At the PBE0-D3(BJ) level, gaseous LaCp2(tBu) shows a min. d(La-C) (central atom–ligand) of 2.483 Å, a largest La-C separation between central La and a ligand C of 2.834 Å, an intrinsic atomic orbital charge on the central La of 1.05 e and an atoms-in-molecules (AIM) charge of the central La atom of 1.80 e.
At the PBE0-D3(BJ) level, gaseous [La(tBu)3]2 shows a min. d(La-C) (central atom–ligand) of 2.483 Å, a largest La-C separation between central La and a ligand C of 2.821 Å, an intrinsic atomic orbital charge on the central La of 0.87 e, an atoms-in-molecules (AIM) charge of the central La atom of 1.79 e and a M···M distance (M = central atom) of 3.640 Å.
At the PBE0-D3(BJ) level, gaseous LaCp2Et shows a min. d(La-C) (central atom–ligand) of 2.484 Å, a largest La-C separation between central La and a ligand C of 2.819 Å, an intrinsic atomic orbital charge on the central La of 1.14 e and an atoms-in-molecules (AIM) charge of the central La atom of 1.86 e.
At the PBE0-D3(BJ) level, gaseous LaCp2(NMe2) shows a min. d(La-C) (central atom–ligand) of 2.778 Å, a largest La-C separation between central La and a ligand C of 2.861 Å, an interatomic distance between the central lanthanum atom and the nitrogen atom of the ligand of 2.261 Å, an intrinsic atomic orbital charge on the central La of 1.13 e and an atoms-in-molecules (AIM) charge of the central La atom of 1.91 e.